hexagonal La<sub>2</sub>O<sub>3</sub>, Bi<sub>La</sub> center, S = 1/2 center, net charge +1, symmetry ~C3v; PBEsol on HSE06 geometries (remark: this charge is never the stable one); sum of Bi atomic spin populations: 0.17 electrons; sum of La atomic spin populations: 0.02 electrons; sum of O atomic spin populations: 0.81 electrons